With r²SCAN, we obtain for NaHfPd<sub>6</sub> in P4/mmm, No. 123 a magnetic moment of 0.00 μB/atom. Calculations on Co<sub>7</sub>AsP<sub>3</sub> in I4/mmm, No. 139 with r²SCAN yield a crystallographic density D<sub>x</sub> of 7.17 g cm⁻³, a decomposition energy ΔE<sub>d</sub> (compound minus competing phases) of 41 meV per atom, an atomisation energy per atom of 4.56 eV per atom and a total density of states (TDOS) at E<sub>F</sub> of 0.49 per eV per atom.